DFT results

AlH(CH<sub>3</sub>)<sub>2</sub>_ads → Al(CH<sub>3</sub>)<sub>2</sub>_ads + H_ads on aluminum-terminated RuAl(100) by RPBE//rev-vdW-DF2 (remark: this method puts whole depositions too far uphill) -> surface reaction energy ΔE, each adsorbate in its own cell 0.76 eV
ε-NiIn (P6/mmm), averaged over orientations, single crystal with fully diffuse surfaces by r2SCAN + a Boltzmann size-effect model (remark: not checked against measurements; its bulk resistivity comes from a calculation that missed its lab check) -> electrical resistivity as a 5 nm thin film at 295 K 44.6 μΩ·cm, electrical resistivity as a 10 nm thin film at 295 K 31.5 μΩ·cm, electrical resistivity as a 20 nm thin film at 295 K 24.2 μΩ·cm, electrical resistivity as a 50 nm thin film at 295 K 19.4 μΩ·cm